rev-vdW-DF2 gives SrCaBr2Cl2 (R3m) (remark: doubtful: the cell and its end members may not have kept one structure) a mixing energy relative to SrCaCl4 and SrCaBr4 in the R-3m structure of 17.04 meV/atom.